Within LAK on r2SCAN geometries, a Zn atom (neighbours O at 1.89, 1.89 and 1.91 Å; nearest metal Ga at 2.99 Å; 2.59 Å from the defect) at an O vacancy (charge +2; the missing O was bonded to 2 In and 1 Zn; nearest metals In at 2.2 Å, In at 2.4 Å, Zn at 2.6 Å, Zn at 3.7 Å and Zn at 3.7 Å) in reduced-density amorphous InGaZnO<sub>4</sub> (ρ = 5.53 g cm⁻³) (remark: such values missed their lab check; a learned potential made the glass) is found to have a ⁶⁷Zn quadrupolar coupling constant C_Q of 54.9 MHz and an electric-field-gradient (EFG) asymmetry η of 0.03.